First-principles data

Task: estimate the LDA result for the (110) face of chalcopyrite copper aluminum disulfide (film thickness 3.7 Å) (remark: doubtful: it includes the strain energy of another functional's geometry).
Answer: surface formation energy 0.63 J/m2

Task: estimate the PBE result for the (001) face of rock-salt scandium nitride (film thickness 6.8 Å).
Answer: EA 3.33 eV

Q: What does PBE give for rock-salt ScS (Fm-3m)?
A: The mean density of states in a window of roughly ±0.4 eV centred on E_F is 0.529 states/eV per atom.

Task: estimate the r2SCAN+D3(BJ) result for a two-dimensional structure of C2As2Te (No. 164) (1-layer slab).
Answer: cleavage energy E_cl 0.54 J/m2